Simulation summary

## clean Mo(110), I atom (bonded to Hf, and to Mo of the surface) of intact adsorbed HfI4, coverage 0.89 per nm²
RPBE ΔSCF on r2SCAN+rVV10 geometries results
remark: its lab check passed, but had no case like this; partly dissociated, with a bond stretched by over 18%
Fermi-referenced I 3d5/2 XPS binding energy calibrated to a single measured peak: 620.02 eV

## OH-terminated m-HfO2(-111) (terminal OH: 2.3 nm⁻², bridging OH: 2.3 nm⁻²), I atom (in HfI3; bonded to Hf, and to Hf of the surface; one of 2 alike) of reacted HfI4 (split into HfI3 (on Hf and O) and I (on Hf)), coverage 0.76 per nm²
r2SCAN ΔSCF on r2SCAN+rVV10 geometries results
remark: its lab check passed, but had no case like this; other products may be lower
binding energy Eb of the iodine 3d5/2 level with respect to the vacuum level of the surface without adsorbates (calibrated to one measured line): 624.44 eV